First-principles data

We ran DFT-PBEsol on the Ti3CN2(100) surface [C2/m, no. 12] (thickness t = 9.0 Å) and found that its work function is 3.73 eV.